Calculated properties

Crystal; Symmetry; Theory; Formation enthalpy [eV atom⁻¹]
NaCaSbTe3; Imm2; r2SCAN+rVV10; -0.96